formula  space group  case  theory  volume [Å^3/atom]
ScCuGe  No. 194  -  PET-OMat-S (machine-learned potential)  16.6
NiMn2TiO6  No. 146  -  DFT (r2SCAN)  10.0
Ba2LaTaO6  No. 148  -  BLYP  17.1
IrRh3  No. 221  -  hybrid DFT (HSE06)  13.6
LiCdCl3  No. 12  -  PET-MAD-S 1.6+D3(BJ) (machine-learned potential)  24.3
W6PtRh  P4/mmm  at 4.5 GPa  MACE-MPA-0 (machine-learned potential)  15.4
Ca2PdPt5Al4  No. 65  -  DFT (LDA)  17.0
Ga3Al5N7Sb  No. 156  -  PET-OMat-S (machine-learned potential)  13.5